When the etch step (*Si)2SiF2 + H2O(g) → (*Si)SiF2(OH) + *SiH (H2O breaking the Si-Si back bond; once the site has reacted with 1 HF) on silicon (100)-(2×1) with a single hydrogen on each dimer atom (1.18 nm² cell) is calculated with transition-state theory on ωB97M-V//r2SCAN+rVV10 (remark: r2SCAN+rVV10 missed its lab check on barriers), the log10 of the pseudo-first-order rate constant in s⁻¹ per free site, from the gas at 1 Torr and 25 °C is -17.3, the log10 of the pseudo-first-order rate constant in s⁻¹ per free site, from the gas at 1 Torr and 250 °C is -9.1, the log10 of the pseudo-first-order rate constant in s⁻¹ per free site, from the gas at 1 Torr and 600 °C is -4.7, the log10 of the unimolecular rate constant in s⁻¹ at 25 °C, adsorbed state to transition state is -11.7 and the log10 of the unimolecular rate constant in s⁻¹ at 250 °C, adsorbed state to transition state is -2.1.

We ran transition-state theory on HSE06-D3(BJ)//r2SCAN+rVV10 with a CCSD(T) cluster correction on the etch step (*O)3Si(OH) + HF(g) → (*O)2SiF(OH) + *OH (HF breaking the Si-O back bond) on amorphous SiO2 with 1.4 free OH per nm² (at the Si that starts bonded to O at 1.62, O at 1.63, O at 1.65 and O at 1.66 Å, whose 1.66 Å bond breaks, 1.45 nm² cell) (remark: r2SCAN+rVV10 missed its lab check on barriers; one patch of a glass that a learned potential made; one site of one small amorphous model; the surface is metastable, as it has a lower form) and found that its common logarithm of the rate in s⁻¹ per empty site for crossing the barrier from the gas at 1 Torr and 25 °C is -6.9, its common logarithm of the rate in s⁻¹ per empty site for crossing the barrier from the gas at 1 Torr and 250 °C is -3.0, its common logarithm of the rate in s⁻¹ per empty site for crossing the barrier from the gas at 1 Torr and 600 °C is -0.8, its common logarithm of the rate coefficient in s⁻¹ for crossing the barrier from the adsorbed state at 25 °C is -2.4, its common logarithm of the rate coefficient in s⁻¹ for crossing the barrier from the adsorbed state at 250 °C is 3.7 and its common logarithm of the rate coefficient in s⁻¹ for crossing the barrier from the adsorbed state at 600 °C is 6.9.

When the reaction SiCl4(g) → SiCl3* + Cl* (dissociative adsorption) at neighbouring atoms of two dimers in one row (bare Ge and bare Ge) on otherwise H-passivated Si(001)-2×1 surface (2.36 nm² cell) is calculated with transition-state theory on r2SCAN+rVV10 (remark: this method missed its lab check on barriers; a barrierless path may exist), the lg(r/s⁻¹) per free surface site, gas → TS, 1 Torr, 400 °C is 0.8, the lg(r/s⁻¹) per free surface site, gas → TS, 1 Torr, 600 °C is 1.1, the lg(r/s⁻¹) per free surface site, gas → TS, 1 Torr, 800 °C is 1.3, the lg(r/s⁻¹) per free surface site, gas → TS, 1 Torr, 1000 °C is 1.5, the log10 of the rate coefficient in s⁻¹ for crossing the barrier out of the adsorbed state at 400 °C is 9.3 and the log10 of the rate coefficient in s⁻¹ for crossing the barrier out of the adsorbed state at 600 °C is 10.0.